First-principles data

A neutral Bi-on-Cu antisite in Pd9Cu2Bi in P4/mmm (24-atom cell) was studied in r²SCAN+D3(BJ), where its mean density of states in a window of roughly ±0.4 eV centred on E$_F$ equals 0.712 states/eV per atom.

Within DFT-r2SCAN, a neutral Ca vacancy (site 3 of 4) in Ca7Sn2GeN2 in Cmmm (24-atom cell) is found to have a mean density of states in a window of roughly ±0.4 eV centred on E$_F$ of 0.400 states/eV per atom.

Ga$_2$Y$_2$Se in R$\bar{3}$m, no. 166 was studied in DFT-r2SCAN, where its mean density of states in a window of roughly ±0.4 eV centred on E$_F$ equals 0.216 states/eV per atom.

Within DFT-PBEsol, PdRh$_4$Ti$_3$ in P4/mmm, no. 123 (remark: doubtful: the average over energy may be far from the value at the Fermi level itself, and can even change the other way) is found to have a mean density of states in a window of roughly ±0.4 eV centred on E$_F$ of 0.650 states/eV per atom.